First-principles data

Compound  Space group  System  Functional  Remark  Result
Ge5Si11  P1  -  r²SCAN + spin-orbit coupling  The undoped crystal's own electrons and holes change the coefficient by 10 μV/K or more up to 10¹⁹ per cm³ at 900 K, and the second set's often at heavier doping and lower temperature too. Those values hang on the gap, and on giving electrons and holes the same relaxation time. r2SCAN usually makes a gap too narrow. HSE06 gives these bands a gap of 1.03 eV  intrinsic thermopower along the most conductive direction at 600 K -63 uV/K; intrinsic thermopower along the most conductive direction at 900 K -17 uV/K; thermoelectric power of the undoped crystal along its second-best conducting axis at 600 K -99 uV/K; thermoelectric power of the undoped crystal along its second-best conducting axis at 900 K -43 uV/K; undoped Seebeck coefficient along the third-best conducting direction at 600 K -35 uV/K; undoped Seebeck coefficient along the third-best conducting direction at 900 K 45 uV/K
Rb2LiPO4  Cmc2_1  n-type conduction  r²SCAN + spin-orbit coupling  -  thermopower at 900 K for a doping level of 1e+18 cm⁻³ -538 uV/K; thermopower at 900 K for a doping level of 1e+19 cm⁻³ -342 uV/K; thermopower at 900 K for a doping level of 1e+20 cm⁻³ -159 uV/K
AgOCN  P2_1/m  n-type conduction  r²SCAN + spin-orbit coupling  -  (S²σ/τ)_max at T = 300 K 9.0 ×10¹⁰ W/(m K² s); (S²σ/τ)_max at T = 600 K 29 ×10¹⁰ W/(m K² s); (S²σ/τ)_max at T = 900 K 51 ×10¹⁰ W/(m K² s)
Ba3AlSb3  Cmce  -  r²SCAN+rVV10  -  √⟨u²⟩ per Cartesian component for Ba at 298 K 0.120 angstrom; √⟨u²⟩ per Cartesian component for Al at 298 K 0.108 angstrom; √⟨u²⟩ per Cartesian component for Sb at 298 K 0.114 angstrom
CaYAgSe3  P2_1/m  -  HSE06 + spin-orbit coupling  -  intrinsic electrical conductivity divided by the relaxation time at 900 K 0.00054 ×10¹⁸ per Ω m s
CaCo2F6  P-31m  -  r²SCAN+U  -  F_vib(50 K) 48 meV/atom; F_vib(100 K) 46 meV/atom; F_vib(200 K) 34 meV/atom; F_vib(298 K) 14 meV/atom; F_vib(600 K) -90 meV/atom; F_vib(1000 K) -285 meV/atom
AgVF6  P4_2/mcm  n-type conduction  HSE06 + spin-orbit coupling  The electrons are so heavy that they may hop rather than move in bands, which the calculation assumes  thermopower at 600 K for a doping level of 1e+18 cm⁻³ -898 uV/K; thermopower at 600 K for a doping level of 1e+19 cm⁻³ -700 uV/K; thermopower at 600 K for a doping level of 1e+20 cm⁻³ -502 uV/K; thermopower at 600 K for a doping level of 1e+21 cm⁻³ -303 uV/K
MnPt3Se8  R-3m  at 600 K  r²SCAN+rVV10  -  median group speed of heat-carrying modes in the direction of poorest heat conduction 0.98 km/s; κ-weighted median phonon lifetime for transport along the least conductive direction 42 ps
BaAg2SiSeS3  P1  n-type conduction  HSE06 + spin-orbit coupling  -  thermopower at 600 K for a doping level of 1e+18 cm⁻³ -422 uV/K; thermopower at 600 K for a doping level of 1e+19 cm⁻³ -232 uV/K; thermopower at 600 K for a doping level of 1e+20 cm⁻³ -94 uV/K
Sc4SeS5  C2/m  at 600 K  r2SCAN meta-GGA  -  phonon thermal conductivity (κph) 2.6 W m⁻¹ K⁻¹; monoisotopic lattice thermal conductivity 2.6 W m⁻¹ K⁻¹; lattice thermal conductivity of a polycrystal with 100 nm grains 2.1 W m⁻¹ K⁻¹; lattice thermal diffusivity 1.4 mm²/s; isochoric volumetric heat capacity 1.82 MJ/(m³ K); mode-heat-capacity-weighted average anharmonic linewidth as a percentage of frequency 3.3
AgAlSiTe4  I-4  at 600 K  r²SCAN+rVV10  -  phonon thermal conductivity (κph) 1.2 W m⁻¹ K⁻¹; monoisotopic lattice thermal conductivity 1.2 W m⁻¹ K⁻¹; lattice thermal conductivity of a polycrystal with 100 nm grains 0.85 W m⁻¹ K⁻¹; lattice thermal diffusivity 0.89 mm²/s; isochoric volumetric heat capacity 1.34 MJ/(m³ K); mode-heat-capacity-weighted average anharmonic linewidth as a percentage of frequency 3.3
CsLiBr2  P4/nmm  n-type conduction  r²SCAN + spin-orbit coupling  -  thermopower at 300 K for a doping level of 1e+18 cm⁻³ -364 uV/K; thermopower at 300 K for a doping level of 1e+19 cm⁻³ -177 uV/K; thermopower at 300 K for a doping level of 1e+20 cm⁻³ -51 uV/K
scheelite-type SmVO4  -  positive charge carriers (holes)  r²SCAN + spin-orbit coupling  -  thermopower at 600 K for a doping level of 1e+18 cm⁻³ 820 uV/K; thermopower at 600 K for a doping level of 1e+19 cm⁻³ 622 uV/K; thermopower at 600 K for a doping level of 1e+20 cm⁻³ 424 uV/K; thermopower at 600 K for a doping level of 1e+21 cm⁻³ 229 uV/K
CuCo4GaS8  F-43m  positive charge carriers (holes)  r²SCAN + spin-orbit coupling  The undoped crystal's own electrons and holes change the coefficient by 10 μV/K or more up to 10¹⁸ per cm³ at 600 K and up to 10²⁰ at 900 K, and the second set's often at heavier doping and lower temperature too. Those values, of which some even have their sign reversed, hang on the gap, and on giving electrons and holes the same relaxation time. r2SCAN usually makes a gap too narrow. HSE06 gives these bands a gap of 1.56 eV  (S²σ/τ)_max at T = 300 K 30 ×10¹⁰ W/(m K² s); (S²σ/τ)_max at T = 600 K 41 ×10¹⁰ W/(m K² s); (S²σ/τ)_max at T = 900 K 42 ×10¹⁰ W/(m K² s)
K2Te2O5  P2_1/c  -  r2SCAN meta-GGA  -  strongest infrared line wavenumber 626 1/cm; intensity of the strongest infrared line 812 km/mol; combined IR intensity of all vibrational modes 5086 km/mol; ωLO,max 787 1/cm
Sr3GeO  Imma  electrons  r²SCAN + spin-orbit coupling  The undoped crystal's own electrons and holes change the coefficient by 10 μV/K or more up to 10¹⁸ per cm³ at 600 K and up to 10¹⁹ at 900 K, and the second set's often at heavier doping and lower temperature too. Those values hang on the gap, and on giving electrons and holes the same relaxation time. r2SCAN usually makes a gap too narrow. HSE06 gives these bands a gap of 0.56 eV  (S²σ/τ)_max at T = 300 K 4.5 ×10¹⁰ W/(m K² s); (S²σ/τ)_max at T = 600 K 12 ×10¹⁰ W/(m K² s); (S²σ/τ)_max at T = 900 K 20 ×10¹⁰ W/(m K² s)
MgAg2Zn  Fm-3m  -  r2SCAN meta-GGA  -  intraband plasma frequency Ωp 8.9 eV; rms Fermi velocity 1.42 ×10⁶ m/s; density of states at the Fermi level for both spins 0.25 per eV per atom; λ 0.32; transport e-ph coupling strength (λtr) 0.33; energy below which phonons contribute 50% of the transport coupling constant λtr 9.5 meV
Mg2FeNbO6  R3  -  r²SCAN+U and HSE06  signs depend on the cell's orientation  piezoelectric charge constant (d11) -0.8 pC/N; piezoelectric charge constant (d14) 3.1 pC/N; piezoelectric charge constant (d15) 22.5 pC/N; piezoelectric charge constant (d22) 5.6 pC/N; piezoelectric charge constant (d31) -0.3 pC/N; piezoelectric charge constant (d33) 5.2 pC/N
stannite Ag2CdGeSe4  -  positive charge carriers (holes)  HSE06 + spin-orbit coupling  -  thermopower at 900 K for a doping level of 1e+18 cm⁻³ 528 uV/K; thermopower at 900 K for a doping level of 1e+19 cm⁻³ 505 uV/K; thermopower at 900 K for a doping level of 1e+20 cm⁻³ 317 uV/K; thermopower at 900 K for a doping level of 1e+21 cm⁻³ 155 uV/K
C16H10ClN3O2Zn  P2_1/m  -  r²SCAN+rVV10  -  mean on-site force constant Φii of Zn 134 N/m; mean on-site force constant Φii of C 803 N/m; mean on-site force constant Φii of O 414 N/m; mean on-site force constant Φii of N 625 N/m; mean on-site force constant Φii of H 233 N/m; mean on-site force constant Φii of Cl 65 N/m
Tb2S3  Pnma  at 600 K  r2SCAN meta-GGA  -  median group speed of heat-carrying modes in the direction of poorest heat conduction 1.8 km/s; κ-weighted median phonon lifetime for transport along the least conductive direction 5.9 ps
Sr7CaPd2O12  R32  -  r2SCAN meta-GGA  -  powder SHG coefficient 0.39 pm/V; max. d_SHG (all polarizations parallel) 0.57 pm/V; Miller's rule coefficient Δ 0.009 pm/V
Ba6TeSe5  C2/m  at 600 K  r²SCAN+rVV10  -  frequency below which phonons contribute 50% of κL in 100 nm grains 50 1/cm; frequency below which phonons contribute 90% of κL in 100 nm grains 88 1/cm
ZnSc2GeO6  R3  -  r2SCAN meta-GGA  without LO-TO splitting  highest Γ-point phonon frequency 671 1/cm